adsorbate-free Mo(110), band of the symmetric Mo-Si stretch of SiH bonded to three Mo (2 modes per cell) at the reacting site after the step Si2H6 → SiH3* + SiH3*, A_cell = 1.1 nm² | rev-vdW-DF2 (remark: such values missed their lab check in r2SCAN+rVV10; the product may have lower forms) | mean harmonic wavenumber weighted by IR intensity: 368 1/cm
amorphous SiO2 surface model (OH coverage = 4.1 nm⁻²), band of the O-H stretch of hydrogen-bonded OH bonded to Si (one mode per cell) at the reacting site after the step O-H* + (O)2MoCl3* → (O)3MoCl2* + HCl (earlier: MoCl5 binds at O-H and loses Cl as HCl, then the grafted group loses Cl as HCl to another O-H), A_cell = 1.5 nm² | DFT (PBEsol) (remark: such values missed their lab check in r2SCAN+rVV10; one small patch, and a learned potential made the glass; the product may have lower forms) | ν̃_harm: 3376 1/cm
Ru(0001), with a quarter layer of O in hcp hollows (2×2), band of the symmetric N-C stretch of CH3 bonded to N (4 modes per cell) at the reacting site after the step Hf(NMe2)4 → Hf(NMe2)3* + NMe2*, A_cell = 1.0 nm² | r2SCAN+rVV10 (remark: such values missed their lab check in r2SCAN+rVV10; the product may have lower forms) | mean harmonic wavenumber weighted by IR intensity: 973 1/cm | ν̃_harm with H replaced by ²H: 840 1/cm
adsorbate-free Ir(111), band of the rock of NH2 bonded to two Ir (2 modes per cell) at the reacting site after the step N2H4 → NH2* + NH2* (N2H4 dissociates at its N-N bond), A_cell = 1.0 nm² | rev-vdW-DF2 (remark: such values missed their lab check in r2SCAN+rVV10; the product may have lower forms) | mean harmonic wavenumber weighted by IR intensity: 718 1/cm
β-Si3N4(0001) with 6.0 NH2 and 6.0 NH per nm², band of the rock of CH3 bonded to C (the 2nd highest in wavenumber of 4 such; 4 modes per cell) at the reacting site after the step N-H* + Mo(NtBu)2(NMe2)2 → N-Mo(NtBu)2(NMe2)* + HNMe2, 1.5 nm² cell | DFT (PBEsol) (remark: such values missed their lab check in r2SCAN+rVV10; the product may have lower forms) | mean harmonic wavenumber weighted by IR intensity: 997 1/cm
Si(100)-(2×1), with one H on each dimer atom, band of the bend of SiH bonded to three Si (6 modes per cell) at the reacting site before the step Si-H* + CoCp2 → Si-C5H5* + CoH(C5H5), 1.2 nm² cell | DFT (PBEsol) | mean harmonic wavenumber weighted by IR intensity: 582 1/cm
wurtzite gallium(III) nitride in P63mc, defect pair of an interstitial Be atom and Fe incorporated on the Ga sublattice, charge +2, Cs symmetry, local vibrational mode: the highest of 5 | DFT (r2SCAN) | ν_harm: 845 1/cm | mode wavenumber in the harmonic approximation (one N 1.66 Å from the defect's Be labelled as ¹⁵N rather than ¹⁴N): 840 1/cm
4H-SiC in P63mc, Sc on Si's site next to interstitial O, 4H polytype, charge 0, Cs symmetry, local vibrational mode: the 2nd highest of 2, mostly of atoms other than the defect's O | HSE06 at r2SCAN's lattice (remark: may lie within the host's longitudinal optical band) | ν_harm: 991 1/cm